{"compound": "initially bare Ge(100), with buckled dimers (p(2×2)), after adsorbing 9.4 Cl per nm²", "system": "1.28 nm² cell", "method": "r2SCAN+rVV10", "remark": "a rebuilt layer, which a real surface needn't reach; this method missed its lab check on level shifts", "E_HOMO of the slab's top half (vs. vacuum level) [eV]": -6.57, "lowest unoccupied state in the upper half of the slab, referenced to the vacuum level [eV]": -5.35}
{"compound": "subsurface S interstitial at the Al-terminated Al3Ta(110) surface", "system": "areal sulfur concentration 1.4 nm⁻², lowest-energy configuration with the atom 2.15–5 Å below the surface", "method": "rev-vdW-DF2", "remark": "metastable, as a structure with a displaced host atom lies over 1 eV lower", "perpendicular height of sulfur measured from the outermost atoms of the clean surface [angstrom]": -5.19, "distance between S and the closest Al atom [angstrom]": 2.08, "distance between S and the closest Ta atom [angstrom]": 2.32, "partial charge on S from Bader analysis [e]": -2.04}
{"compound": "WO2Cl2(ads) → WO2Cl(ads) + Cl(ads) on WSi2(112) (tetragonal, Si termination, H precoverage 7.2 nm⁻²)", "system": "simulation cell of 1.24 nm² in the surface plane", "method": "harmonic transition-state theory on r2SCAN+rVV10//rev-vdW-DF2", "remark": "the same calculation in rev-vdW-DF2 missed its lab check on clean surfaces' barriers; the layer rearranges into a higher form than its reference, and a lower one may exist; the saddle has no imaginary mode on a rigid slab; may be too fast, as any rise to the separated fragments isn't counted", "decadic logarithm of the forward rate coefficient in s⁻¹ at 200 °C": 4.3, "decadic logarithm of the forward rate coefficient in s⁻¹ at 300 °C": 5.9, "decadic logarithm of the forward rate coefficient in s⁻¹ at 400 °C": 6.9}
{"compound": "iridium replacing one host atom in the outermost plane of the ruthenium (10-11) surface", "method": "RPBE on rescaled rev-vdW-DF2 geometries", "remark": "the same calculation in rev-vdW-DF2 missed its lab check on pure metals", "Ir_Ru defect formation energy with chemical potentials from solid Ir and solid Ru [eV]": -0.40, "E_segr from a like site at 4.4 Å depth to this site (negative if exothermic) [eV]": -0.17}
{"compound": "a-InGaZnO (In:Ga:Zn = 2:3:1)", "system": "O atom (neighbours Ga at 1.84 Å (which has 5 O), Ga at 1.87 Å (4 O)), non-defective cell, melt-quench realization 5, spectrum broadened by 1 eV, photon energies calibrated using the experimental ZnO peak", "method": "r2SCAN with half a core hole", "remark": "such values missed their lab check; a learned potential made the glass", "O K-edge absorption threshold (taken at a cross-section of 0.25 Mb) [eV]": 532.06, "O K-edge XAS centroid (528–548 eV) [eV]": 538.60, "1st peak energy in O K-XANES (of 3 peaks) [eV]": 534.8, "position of the 2nd of 3 oxygen K-edge absorption peaks [eV]": 541.9, "O K-edge absorption peak energy (3rd of 3 peaks) [eV]": 544.3}
{"compound": "Cu (fcc) sigma-3 (111)[1-10] symmetric tilt grain boundary containing Y", "system": "areal solute density 1/0.66 nm⁻²", "method": "RPBE", "remark": "the same calculation in r2SCAN missed its lab check", "min E_seg vs. substitutional solute in bulk Cu (E_seg < 0: segregation favored) [eV]": 0.07}
{"compound": "zinc-blende GaP", "system": "magnesium incorporated on the gallium sublattice complexed with magnesium incorporated on the gallium sublattice, charge -1, spin 1/2, about C2v symmetry, nucleus: Ga with 4 P at 2.35 to 2.37 Å, 5.97 Å from the atom with the most spin, mean of 2 alike", "method": "HSE", "remark": "probably depends on the cell's size; rough, as it's sensitive to the k-mesh; the isotropic part lacks core polarization", "A_iso(⁶⁹Ga) [MHz]": -13.7, "Ga-69 dipolar hyperfine constant A_dip (A∥ = A_iso + 2A_dip) [MHz]": 4.64}
{"compound": "a-InGaZnO (In:Ga:Zn = 1:3:2)", "system": "Zn atom (bonded to 5 O; 3.30 Å from the defect) at an O vacancy (charge +2; the missing O was bonded to 2 Ga and 1 Zn; nearest metals Ga at 1.9 Å, Zn at 2.1 Å, Ga at 2.6 Å, Ga at 3.2 Å and Zn at 3.3 Å)", "method": "LAK on r2SCAN geometries", "remark": "such values missed their lab check; a learned potential made the glass; the sign means little, as η is near 1", "⁶⁷Zn quadrupolar coupling constant C_Q [MHz]": -11.3}
{"compound": "polar o-phase ZrO2 (Pca21, No. 29) with anion-site fractions of 1.56% N and 1.56% H", "system": "mechanically free, Zr32O62NH cell, homogeneous polarization reversal along the pathway through the tetragonal polymorph", "method": "r²SCAN", "remark": "not checked against measurements", "switching barrier Eb [meV per formula unit]": 38.2, "energy difference between the reversed and initial states at fixed dopant positions [meV per formula unit]": 2.0, "ferroelectric polarization Ps along c, half of the total reversal 2P_s [μC/cm²]": 50.3}
{"compound": "h-BN", "space_group": "P6_3/mmc, no. 194", "system": "antisite nitrogen on the boron sublattice complexed with a boron-site vacancy, at the measured lattice, charge 0, spin 1/2, about Cs symmetry, nucleus: B with 3 N at 1.39 to 1.49 Å, 1.39 Å from the atom with the most spin", "method": "HSE", "remark": "in a test radical the isotropic part was over 25% off the all-electron value", "isotropic ¹¹B hyperfine coupling constant [MHz]": 9.27, "¹¹B anisotropic hyperfine constant b (A∥ = a + 2b) [MHz]": 5.98}
{"compound": "ordered Hf0.5Zr0.5O2", "space_group": "Pc, no. 7", "system": "carbon incorporated on the oxygen sublattice complexed with yttrium incorporated on the hafnium sublattice, orthorhombic (polar), (001) planes occupied alternately by Hf and Zr, defect charge -1, O site with CN = 4, C1 local symmetry", "method": "RPBE at r2SCAN's lattice", "length of the defect's C-O bond [angstrom]": 1.579}
{"compound": "a-InGaZnO (In:Ga:Zn = 10:1:1)", "system": "O atom (neighbours Zn at 1.88 Å (which has 3 O), In at 2.18 Å (5 O), In at 2.29 Å (6 O), In at 2.36 Å (6 O); 2.85 Å from the defect) at an O vacancy (charge +2; the missing O was bonded to 2 In and 1 Zn; nearest metals In at 2.4 Å, Zn at 2.5 Å, In at 2.6 Å, In at 3.3 Å and In at 3.6 Å), broadening of 1 eV, energy axis shifted so the ZnO peak matches experiment", "method": "LAK with a full core hole on r2SCAN geometries", "remark": "such values missed their lab check; a learned potential made the glass; the structure isn't a minimum in HSE06; includes a lasting rearrangement of the glass", "O K-edge absorption threshold (taken at a cross-section of 0.25 Mb) [eV]": 530.78, "O K-edge XAS centroid (528–548 eV) [eV]": 538.15, "1st peak energy in O K-XANES (of 2 peaks) [eV]": 533.6, "position of the 2nd of 2 oxygen K-edge absorption peaks [eV]": 538.0}
{"compound": "ZrC", "space_group": "Fm-3m, no. 225", "system": "nickel diffusion via vacancies, substitutional on the Zr site, paired with V_Zr", "method": "RPBE on r2SCAN geometries", "remark": "not checked against measurements", "Eb(solute–vacancy), with Eb > 0 for attraction [eV]": 2.73}
{"compound": "a-In-Zn-O (cation ratio In:Zn = 5:1)", "system": "Zn atom (bonded to 5 O at 2.03 to 2.20 Å), defect-free, melt-quenched sample 3", "method": "LAK on r2SCAN geometries", "remark": "such values missed their lab check; a learned potential made the glass", "⁶⁷Zn quadrupolar coupling constant C_Q [MHz]": 18.9}
{"compound": "a-InGaZnO (In:Ga:Zn = 1:1:2)", "system": "O atom (bonded to 1 In, 1 Ga and 1 Zn; 3.27 Å from the defect) at an O vacancy (charge 0; the missing O was bonded to 1 Ga and 2 Zn; nearest metals Zn at 1.6 Å, Ga at 1.6 Å, Zn at 2.1 Å, Zn at 3.3 Å and Ga at 3.3 Å)", "method": "r²SCAN", "remark": "not checked against measurements; a learned potential made the glass; includes a lasting rearrangement of the glass; with the core hole its sign may differ", "initial-state oxygen 1s core-electron binding energy minus its mean value in the film without defects [eV]": -0.10, "change in the atom's initial-state O 1s binding energy on introducing the defect [eV]": -0.06}
{"compound": "Ge(111)–GeO2 interface", "system": "Ge atom (bonded to 3 Ge at 2.48 to 2.50 Å; 0.0 Å from the defect's centre; 0.5 Å into the Ge from the interface) at a Ge dangling bond (backed by three Ge) (charge -1; 0.5 Å into the Ge from the interface) in a stack", "method": "PBEsol ΔSCF on HSE06 geometries", "remark": "atoms' shifts narrowly missed their lab check; one small model of the interface", "Ge 2p core-level binding-energy shift ΔEB from the average peak position inside the pristine germanium [eV]": -0.99, "initial-state part of ΔEB(Ge 2p) w.r.t. the mean EB of interior sites in the Ge with the defect absent [eV]": -1.06, "final-state shift ΔEFS(Ge 2p) from the mean line inside defect-free Ge [eV]": 0.07}
{"compound": "Ni2Al3", "space_group": "P-3m1", "system": "P trapped at a vacancy of Al, the lowest of the inequivalent Al sites, P next to 5 Ni and 6 Al, including the vacancy's formation, P taken from PH3 with release of H2, removed Al referred to the pure element", "method": "PBEsol on rescaled r2SCAN geometries", "remark": "not checked against measurements", "energy of solution ΔE_sol (ZPE not included) [eV]": 0.23, "energy of solution corrected for zero-point vibrations using r2SCAN frequencies [eV]": 0.04}
{"compound": "H interstitial near the interfaces of HfO2 on SiO2 on Si(001)", "system": "0.5 Å into the a-SiO2 layer from interface 4 with the lower (001) face of Si, bonds to 1 O when charged +1, to 1 Si when charged -1", "method": "HSE", "remark": "one site in one model; its depth differs with its charge", "M_tot (spin) for charge state +1 [Bohr magnetons]": 0.00, "d(H–O), shortest bond of the H atom, q = +1 [angstrom]": 0.970, "IAO atomic charge of H for the defect in charge state +1 [e]": 0.39}
{"compound": "MgZnO2 (Pmc21) with Sb on 6.25% of the Zn sites (1.3×10²¹ cm⁻³)", "system": "ordered alloy, periodic array of neutral dopants, at the undoped r2SCAN lattice, site symmetry m, no spin-orbit coupling", "method": "r²SCAN", "remark": "the same calculation in HSE06 missed its lab check; another form is close in energy, and other methods may prefer it", "theoretical Δ(EC − EV) of the pristine host with the same density n of jellium-compensated electrons [eV]": -0.030, "shift of the absorption edge to higher energy in the dopant-free host with the same number of extra electrons in jellium [eV]": 1.085, "conductivity effective mass of the undoped host with an equal electron concentration in jellium [m0]": 0.505, "unscreened plasma energy Ep of the undoped host with an equal conduction-electron density on a uniform positive background [eV]": 1.90}
{"compound": "gas-phase dissociation Sb(NEtMe)2(OH)⁻ → Sb(NEtMe)(OH)⁻ + NEtMe", "method": "ωB97M-V//ωB97X-D3(BJ)", "remark": "not checked against measurements; the ion is at best metastable", "ΔE_diss(0 K) [eV]": 1.18}
{"compound": "monoclinic Ga2O3", "system": "carbon incorporated on the oxygen sublattice complexed with iron incorporated on the gallium sublattice, charge +3, spin 2, on the Ga site with 6 O at a mean 2.00 Å and the O site with 3 Ga at a mean 1.87 Å, about Cs symmetry, nucleus: C with 3 O at 1.29 Å and 1 Fe at 2.49 Å, part of the defect, 2.49 Å from the atom with the most spin", "method": "r2SCAN on HSE06 geometries", "integrated spin magnetization in the atom's Voronoi volume [electrons]": -0.005}
{"compound": "hydroxylated (001) surface of anatase TiO2, bearing 4.7 terminal OH groups per square nanometre", "system": "reaction O-H* + TiI4 → O-TiI3* + HI (first ligand exchange), 1.28 nm² slab cell", "method": "transition-state theory on RPBE//r2SCAN+rVV10", "remark": "r2SCAN+rVV10 missed its lab check on barriers; a lower path may exist; the saddle may be that of another motion; this method's largest rise lies between other states", "log rate (base 10, s⁻¹ per free site) with the gas at 1 Torr as the initial state, at 100 °C": -15.4, "log rate (base 10, s⁻¹ per free site) with the gas at 1 Torr as the initial state, at 200 °C": -12.2, "log rate (base 10, s⁻¹ per free site) with the gas at 1 Torr as the initial state, at 300 °C": -10.1, "log rate (base 10, s⁻¹ per free site) with the gas at 1 Torr as the initial state, at 400 °C": -8.6}
{"compound": "single-layer NbOCl2 with the NbOI2-type structure", "system": "nonpolar phase at the polar phase's lattice constants, under -1% biaxial strain", "method": "GGA-PBEsol", "remark": "not checked against measurements", "ΔE relative to the polar phase [meV per 8-atom cell]": 7.54}
{"compound": "a-InGaZnO (In:Ga:Zn = 3:1:1)", "system": "O atom (bonded to 2 In and 2 Zn; 2.81 Å from the defect) at interstitial H (charge +1; as a hydroxyl; nearest metals Ga at 2.4 Å, Zn at 2.4 Å, Zn at 2.7 Å, In at 3.0 Å and In at 3.2 Å)", "method": "r²SCAN", "remark": "not checked against measurements; a learned potential made the glass; without the cell's charged background, about 0.2 eV higher per unit of positive charge; with the core hole its sign may differ", "initial-state oxygen 1s core-electron binding energy minus its mean value in the film without defects [eV]": -0.23, "change in the atom's initial-state O 1s binding energy on introducing the defect [eV]": 0.21}